Mn in Cmcm | r2SCAN meta-GGA (remark: metallic, and in good metals electrons carry most of the heat) | ratio of bulk to shear moduli (K/G): 1.73 | P-wave velocity V_P: 4.54 km s⁻¹ | S-wave velocity V_S: 2.60 km s⁻¹ | average sound speed v_avg: 2.88 km s⁻¹ | Debye temperature T_D: 349 K | minimum lattice thermal conductivity κ_min: 0.89 W/(m K); vs observed: Mn (A12, I-43m): longitudinal speed of sound = 5560 m/s, transverse speed of sound = 3280 m/s; Mn (phase not stated): Debye temperature = 410 K (low temperature limit)
PdAu6Zn in I4/mmm | r2SCAN meta-GGA (remark: metallic, and in good metals electrons carry most of the heat) | ratio of bulk to shear moduli (K/G): 7.71 | P-wave velocity V_P: 3.24 km s⁻¹ | S-wave velocity V_S: 1.08 km s⁻¹ | average sound speed v_avg: 1.22 km s⁻¹ | Debye temperature T_D: 143 K | minimum lattice thermal conductivity κ_min: 0.46 W/(m K)
ThCo2P2 in P4/nmm | r2SCAN meta-GGA (remark: metallic, and in good metals electrons carry most of the heat) | ratio of bulk to shear moduli (K/G): 1.72 | P-wave velocity V_P: 5.86 km s⁻¹ | S-wave velocity V_S: 3.35 km s⁻¹ | average sound speed v_avg: 3.73 km s⁻¹ | Debye temperature T_D: 453 K | minimum lattice thermal conductivity κ_min: 1.2 W/(m K)
V13Ga3 in Amm2 | r2SCAN meta-GGA (remark: metallic, and in good metals electrons carry most of the heat) | ratio of bulk to shear moduli (K/G): 1.95 | P-wave velocity V_P: 6.05 km s⁻¹ | S-wave velocity V_S: 3.34 km s⁻¹ | average sound speed v_avg: 3.72 km s⁻¹ | Debye temperature T_D: 462 K | minimum lattice thermal conductivity κ_min: 1.2 W/(m K)
BaSrNi4Sn2 in P-6m2 | r2SCAN meta-GGA (remark: metallic, and in good metals electrons carry most of the heat) | ratio of bulk to shear moduli (K/G): 2.36 | P-wave velocity V_P: 4.03 km s⁻¹ | S-wave velocity V_S: 2.10 km s⁻¹ | average sound speed v_avg: 2.35 km s⁻¹ | Debye temperature T_D: 248 K | minimum lattice thermal conductivity κ_min: 0.58 W/(m K)
Zr2IrGa3 in Cm | r2SCAN meta-GGA (remark: metallic, and in good metals electrons carry most of the heat) | ratio of bulk to shear moduli (K/G): 2.41 | P-wave velocity V_P: 4.86 km s⁻¹ | S-wave velocity V_S: 2.51 km s⁻¹ | average sound speed v_avg: 2.82 km s⁻¹ | Debye temperature T_D: 324 K | minimum lattice thermal conductivity κ_min: 0.82 W/(m K)
Cr₄GeSe₈ in R3̄m | r2SCAN meta-GGA (remark: metallic, and in good metals electrons carry most of the heat) | ratio of bulk to shear moduli (K/G): 1.72 | P-wave velocity V_P: 3.83 km s⁻¹ | S-wave velocity V_S: 2.19 km s⁻¹ | average sound speed v_avg: 2.43 km s⁻¹ | Debye temperature T_D: 259 K | minimum lattice thermal conductivity κ_min: 0.58 W/(m K)
ErCoGa in Pnma | r2SCAN meta-GGA (remark: metallic, and in good metals electrons carry most of the heat) | ratio of bulk to shear moduli (K/G): 1.76 | P-wave velocity V_P: 4.00 km s⁻¹ | S-wave velocity V_S: 2.27 km s⁻¹ | average sound speed v_avg: 2.53 km s⁻¹ | Debye temperature T_D: 290 K | minimum lattice thermal conductivity κ_min: 0.71 W/(m K)
MgAl₂GeN₄ in I4̄2m | r2SCAN meta-GGA | ratio of bulk to shear moduli (K/G): 1.72 | P-wave velocity V_P: 9.27 km s⁻¹ | S-wave velocity V_S: 5.30 km s⁻¹ | average sound speed v_avg: 5.89 km s⁻¹ | Debye temperature T_D: 787 K | minimum lattice thermal conductivity κ_min: 2.2 W/(m K)
Sc2RhCu in Pmma | r2SCAN meta-GGA (remark: metallic, and in good metals electrons carry most of the heat) | ratio of bulk to shear moduli (K/G): 2.34 | P-wave velocity V_P: 5.40 km s⁻¹ | S-wave velocity V_S: 2.82 km s⁻¹ | average sound speed v_avg: 3.15 km s⁻¹ | Debye temperature T_D: 366 K | minimum lattice thermal conductivity κ_min: 0.94 W/(m K)
BaCa₂Ga₂Ge₂ in Immm | r2SCAN meta-GGA (remark: metallic, and in good metals electrons carry most of the heat) | ratio of bulk to shear moduli (K/G): 1.30 | P-wave velocity V_P: 4.68 km s⁻¹ | S-wave velocity V_S: 2.89 km s⁻¹ | average sound speed v_avg: 3.19 km s⁻¹ | Debye temperature T_D: 319 K | minimum lattice thermal conductivity κ_min: 0.66 W/(m K)
YPdF₆ in P1̄ | r2SCAN meta-GGA | ratio of bulk to shear moduli (K/G): 1.17 | P-wave velocity V_P: 3.08 km s⁻¹ | S-wave velocity V_S: 1.95 km s⁻¹ | average sound speed v_avg: 2.14 km s⁻¹ | Debye temperature T_D: 260 K | minimum lattice thermal conductivity κ_min: 0.64 W/(m K)
Au₂Zn₂Sb in I4/mmm | r2SCAN meta-GGA (remark: metallic, and in good metals electrons carry most of the heat) | ratio of bulk to shear moduli (K/G): 6.29 | P-wave velocity V_P: 3.25 km s⁻¹ | S-wave velocity V_S: 1.18 km s⁻¹ | average sound speed v_avg: 1.34 km s⁻¹ | Debye temperature T_D: 150 K | minimum lattice thermal conductivity κ_min: 0.44 W/(m K)
HoCo₃Ga₂ in P6/mmm | r2SCAN meta-GGA (remark: metallic, and in good metals electrons carry most of the heat) | ratio of bulk to shear moduli (K/G): 2.21 | P-wave velocity V_P: 4.88 km s⁻¹ | S-wave velocity V_S: 2.59 km s⁻¹ | average sound speed v_avg: 2.90 km s⁻¹ | Debye temperature T_D: 353 K | minimum lattice thermal conductivity κ_min: 0.94 W/(m K)
francisite-type BiCu₃O₂(SeO₃)₂Br | r2SCAN+rVV10 | ratio of bulk to shear moduli (K/G): 2.51 | P-wave velocity V_P: 4.30 km s⁻¹ | S-wave velocity V_S: 2.19 km s⁻¹ | average sound speed v_avg: 2.46 km s⁻¹ | Debye temperature T_D: 299 K | minimum lattice thermal conductivity κ_min: 0.81 W/(m K)
HgTaS₂ in R3̄m | r2SCAN+rVV10 (remark: metallic, and in good metals electrons carry most of the heat) | ratio of bulk to shear moduli (K/G): 1.83 | P-wave velocity V_P: 2.76 km s⁻¹ | S-wave velocity V_S: 1.55 km s⁻¹ | average sound speed v_avg: 1.73 km s⁻¹ | Debye temperature T_D: 185 K | minimum lattice thermal conductivity κ_min: 0.42 W/(m K)
YNi₂Zn in Pmma | r2SCAN meta-GGA (remark: metallic, and in good metals electrons carry most of the heat) | ratio of bulk to shear moduli (K/G): 2.03 | P-wave velocity V_P: 4.83 km s⁻¹ | S-wave velocity V_S: 2.64 km s⁻¹ | average sound speed v_avg: 2.94 km s⁻¹ | Debye temperature T_D: 348 K | minimum lattice thermal conductivity κ_min: 0.89 W/(m K)
Tm(NO₃)₃ in P2₁/c | r2SCAN+rVV10 | ratio of bulk to shear moduli (K/G): 1.73 | P-wave velocity V_P: 3.67 km s⁻¹ | S-wave velocity V_S: 2.10 km s⁻¹ | average sound speed v_avg: 2.33 km s⁻¹ | Debye temperature T_D: 305 K | minimum lattice thermal conductivity κ_min: 0.85 W/(m K)
NiGaCr₄Se₈ in F4̄3m | r2SCAN meta-GGA | ratio of bulk to shear moduli (K/G): 2.02 | P-wave velocity V_P: 4.75 km s⁻¹ | S-wave velocity V_S: 2.59 km s⁻¹ | average sound speed v_avg: 2.89 km s⁻¹ | Debye temperature T_D: 315 K | minimum lattice thermal conductivity κ_min: 0.74 W/(m K)
Cu2Au6In in C2/m | r2SCAN meta-GGA (remark: metallic, and in good metals electrons carry most of the heat) | ratio of bulk to shear moduli (K/G): 6.44 | P-wave velocity V_P: 3.14 km s⁻¹ | S-wave velocity V_S: 1.13 km s⁻¹ | average sound speed v_avg: 1.28 km s⁻¹ | Debye temperature T_D: 149 K | minimum lattice thermal conductivity κ_min: 0.46 W/(m K)
K₃Co₂F₇ in C2 | r2SCAN+U | ratio of bulk to shear moduli (K/G): 2.18 | P-wave velocity V_P: 5.35 km s⁻¹ | S-wave velocity V_S: 2.86 km s⁻¹ | average sound speed v_avg: 3.19 km s⁻¹ | Debye temperature T_D: 389 K | minimum lattice thermal conductivity κ_min: 1.0 W/(m K)
Sr₈InGa₂ in C2/m | r2SCAN meta-GGA (remark: metallic, and in good metals electrons carry most of the heat) | ratio of bulk to shear moduli (K/G): 1.59 | P-wave velocity V_P: 3.13 km s⁻¹ | S-wave velocity V_S: 1.83 km s⁻¹ | average sound speed v_avg: 2.03 km s⁻¹ | Debye temperature T_D: 178 K | minimum lattice thermal conductivity κ_min: 0.33 W/(m K)
MnCrF₄ in P2₁/c | r2SCAN+U | ratio of bulk to shear moduli (K/G): 3.16 | P-wave velocity V_P: 5.51 km s⁻¹ | S-wave velocity V_S: 2.60 km s⁻¹ | average sound speed v_avg: 2.93 km s⁻¹ | Debye temperature T_D: 370 K | minimum lattice thermal conductivity κ_min: 1.1 W/(m K)
Sc2Mn3Rh in P63/mmc | r2SCAN meta-GGA (remark: metallic, and in good metals electrons carry most of the heat) | ratio of bulk to shear moduli (K/G): 1.64 | P-wave velocity V_P: 5.29 km s⁻¹ | S-wave velocity V_S: 3.07 km s⁻¹ | average sound speed v_avg: 3.40 km s⁻¹ | Debye temperature T_D: 398 K | minimum lattice thermal conductivity κ_min: 0.98 W/(m K)
ScVFe₄ in F4̄3m | r2SCAN meta-GGA (remark: metallic, and in good metals electrons carry most of the heat) | ratio of bulk to shear moduli (K/G): 1.69 | P-wave velocity V_P: 5.96 km s⁻¹ | S-wave velocity V_S: 3.43 km s⁻¹ | average sound speed v_avg: 3.81 km s⁻¹ | Debye temperature T_D: 473 K | minimum lattice thermal conductivity κ_min: 1.2 W/(m K)
CaPd2Al in P63/mmc | r2SCAN meta-GGA (remark: metallic, and in good metals electrons carry most of the heat) | ratio of bulk to shear moduli (K/G): 1.99 | P-wave velocity V_P: 4.26 km s⁻¹ | S-wave velocity V_S: 2.34 km s⁻¹ | average sound speed v_avg: 2.61 km s⁻¹ | Debye temperature T_D: 288 K | minimum lattice thermal conductivity κ_min: 0.69 W/(m K)
CaRu₂AsP in I4mm | r2SCAN meta-GGA (remark: metallic, and in good metals electrons carry most of the heat) | ratio of bulk to shear moduli (K/G): 1.50 | P-wave velocity V_P: 5.39 km s⁻¹ | S-wave velocity V_S: 3.20 km s⁻¹ | average sound speed v_avg: 3.55 km s⁻¹ | Debye temperature T_D: 410 K | minimum lattice thermal conductivity κ_min: 0.99 W/(m K)
CoTaTe₂ in P2₁/c | r2SCAN+rVV10 | ratio of bulk to shear moduli (K/G): 2.10 | P-wave velocity V_P: 2.71 km s⁻¹ | S-wave velocity V_S: 1.46 km s⁻¹ | average sound speed v_avg: 1.63 km s⁻¹ | Debye temperature T_D: 171 K | minimum lattice thermal conductivity κ_min: 0.39 W/(m K)
Sc₆GeSb₂Se₃ in C2/m | r2SCAN meta-GGA (remark: metallic, and in good metals electrons carry most of the heat) | ratio of bulk to shear moduli (K/G): 1.56 | P-wave velocity V_P: 5.25 km s⁻¹ | S-wave velocity V_S: 3.09 km s⁻¹ | average sound speed v_avg: 3.42 km s⁻¹ | Debye temperature T_D: 362 K | minimum lattice thermal conductivity κ_min: 0.80 W/(m K)
Zr₆AgBi in Fmmm | r2SCAN meta-GGA (remark: metallic, and in good metals electrons carry most of the heat) | ratio of bulk to shear moduli (K/G): 2.64 | P-wave velocity V_P: 4.28 km s⁻¹ | S-wave velocity V_S: 2.14 km s⁻¹ | average sound speed v_avg: 2.41 km s⁻¹ | Debye temperature T_D: 254 K | minimum lattice thermal conductivity κ_min: 0.60 W/(m K)
TiTe5 in Cm | r2SCAN+rVV10 | ratio of bulk to shear moduli (K/G): 1.62 | P-wave velocity V_P: 2.67 km s⁻¹ | S-wave velocity V_S: 1.55 km s⁻¹ | average sound speed v_avg: 1.72 km s⁻¹ | Debye temperature T_D: 164 K | minimum lattice thermal conductivity κ_min: 0.33 W/(m K)
ZrMn2Ga4 in I4/mmm | r2SCAN meta-GGA (remark: metallic, and in good metals electrons carry most of the heat) | ratio of bulk to shear moduli (K/G): 1.46 | P-wave velocity V_P: 5.04 km s⁻¹ | S-wave velocity V_S: 3.01 km s⁻¹ | average sound speed v_avg: 3.33 km s⁻¹ | Debye temperature T_D: 398 K | minimum lattice thermal conductivity κ_min: 0.99 W/(m K)